{"compound": "Ti3Ga", "space_group": "Pmmn", "method": "r²SCAN", "λe-ph": 0.463, "300 K electron mean free path [nm]": 2.717}
{"compound": "La2AgZn3", "space_group": "Cm", "method": "r²SCAN", "λe-ph": 1.048, "300 K electron mean free path [nm]": 1.965}